LAK on r2SCAN geometries predicts that an O atom (neighbours Ga at 1.84 Å (which has 3 O), Ga at 1.87 Å (4 O), In at 2.34 Å (5 O); 2.59 Å from the defect) at an O vacancy holding two H (charge 0; as two H on metals; the missing O was bonded to 2 In, 1 Ga and 1 Zn; nearest metals In at 2.0 Å, Ga at 2.3 Å, In at 2.5 Å, Zn at 2.5 Å and Zn at 3.4 Å) in InGaZnO₄ (amorphous, low density, 4.75 g/cm³) (remark: such values missed their lab check; a learned potential made the glass) has a nuclear quadrupole coupling constant C_Q of ¹⁷O of 4.90 MHz and an electric field gradient asymmetry parameter of 0.38.